## CsMg₆Ti₁₁Cd₃ZnB₃₀ [Cm, monoclinic]
r²SCAN results
formation energy from the elements: -0.71 eV atom⁻¹

## Ag₂Mg₇SnTe₁₀ [P2, monoclinic]
r²SCAN+rVV10 results
magnetic moment: 0.00 μB per atom

## Ti₂Os₃Si [P-3m1, trigonal]
r²SCAN results
magnetic moment: 0.00 μB per atom

## Hf₁₀Ta₂Be₄HgSi₈Te₄ [C2/m, monoclinic]
r²SCAN results
incompressibility: 42 GPa

## MgTaCN [P4/mmm, tetragonal]
r²SCAN results
density ρ: 9.10 g/cm³
energy relative to the most stable decomposition products: 126 meV atom⁻¹
cohesion energy: 6.28 eV atom⁻¹
D(EF): 0.06 per eV per atom

## AlGeSbO₆ [P4₂nm, tetragonal]
r²SCAN+rVV10 results
formation energy from the elements: -2.24 eV atom⁻¹

## TlBiGeTe3 [P-3m1]
r²SCAN+rVV10 results
density ρ: 7.52 g/cm³
cohesion energy: 2.92 eV atom⁻¹
D(EF): 0.137 per eV per atom

## Zn₄Mn₃Ti₃O₁₆ [R32, rhombohedral]
HSE results
atomic volume: 10.9 Å³/atom

## CsZr₂BTe₂ [P-3m1, trigonal]
r²SCAN+rVV10 results
formation energy from the elements: -0.93 eV atom⁻¹

## ThHfO₄ [P2/c, monoclinic]
r²SCAN+rVV10 results
density ρ: 9.77 g/cm³
energy relative to the most stable decomposition products: 51 meV atom⁻¹
cohesion energy: 8.08 eV atom⁻¹

## Tl₂Bi₃Te₅ [R-3m, rhombohedral]
r²SCAN results
magnetic moment: 0.00 μB per atom

## MoAlB₄ [P6/mmm, hexagonal]
r²SCAN results
G: 145 GPa
modulus of elasticity: 363 GPa

## Nb₆Ni₁₆Ge₃As₄ [I4/mmm, tetragonal], (001)-oriented surface, NM calculation
r²SCAN results
surface energy per unit area: 1.71 J m-2

## TlScSiSeS₃ [P2₁, monoclinic], start: r²SCAN
G0W0@r²SCAN results
smallest vertical quasi-particle gap at the G₀W₀ level with an r²SCAN reference: 3.56 eV
difference between the direct and fundamental band gaps (G0W0 from r2SCAN): 0.08 eV

## Hf₃TiN₄ [R-3m, rhombohedral], neutral missing N atom, μ_N at the N-rich limit
r²SCAN results
formation enthalpy: 3.31 eV

## Cu6Hg3Sb4S12 [R3], (01-12) surface
r²SCAN results
remark: may be polar
surface energy per unit area: 0.37 J m-2

## Sc₂Ge₂Te₅ [P-3m1, trigonal]
r²SCAN results
incompressibility: 27 GPa

## delafossite LaCuO₂ [R-3m, rhombohedral]
HSE results
calculated band-gap energy: 3.89 eV

## Li₂ZnSiS₄ [Pmn2₁, orthorhombic]
r²SCAN+rVV10 results
density ρ: 2.57 g/cm³
energy relative to the most stable decomposition products: 10 meV atom⁻¹
cohesion energy: 3.92 eV atom⁻¹

## Mg₅Re₂N₈ [Pm, monoclinic], Cu in an interstitial position
r²SCAN results
remark: with one Mg atom pushed out of its site
volume change on inserting one Cu atom: -3.6 Å3

## LaIn2GaN4 [I-42m]
HSE results
calculated band-gap energy: 1.56 eV

## vulcanite cupric telluride [Pmmn, orthorhombic]
r²SCAN+D4 results
incompressibility: 27 GPa

## CuMg8Hg6MoTe16 [Cm]
r²SCAN+rVV10 results
incompressibility: 41 GPa

## HoGa2 [Imma], (103) surface
r²SCAN results
surface energy per unit area: 1.07 J m-2

## CsCu₃O₄ [Cmmm, orthorhombic]
r²SCAN results
atomic volume: 18.2 Å³/atom

## KCu₃Ni₃Ga(P₂O₇)₄ [P1, triclinic]
r²SCAN+U results
formation energy from the elements: -2.10 eV atom⁻¹

## K₂Ga₇Te [R-3m, rhombohedral]
r²SCAN+rVV10 results
Wulff-averaged surface energy: 0.27 J m-2
area fraction of the dominant facet family in the Wulff shape: 59 %
flatness of the minimum-surface-energy crystal shape: 2.62
elongation ratio of the Wulff shape: 1
Wulff shape sphericity Ψ: 0.75
energy of formation of a 5 nm nanocrystal: -0.239 eV atom⁻¹

## TiZnGa₂ [Pmma, orthorhombic], (100)-oriented surface
r²SCAN results
surface energy per unit area: 1.50 J m-2

## terbium digermanate (Tb₂Ge₂O₇) [Fd-3m, cubic]
HSE results
remark: 4f levels left out
calculated Eg^dir: 5.29 eV
calculated electronic band gap Eg with SOC included: 5.15 eV

## GdDy₃Ni₄ [Pm, monoclinic], (012)-oriented surface
r²SCAN results
surface energy per unit area: 1.21 J m-2

## Ba₃Th₂Ge₃ [P6₃/mcm, hexagonal], (11-20)-oriented surface
r²SCAN+rVV10 results
surface energy per unit area: 0.69 J m-2

## MoGeSi [Pnma]
DFT-LDA results
atomic volume: 13.8 Å³/atom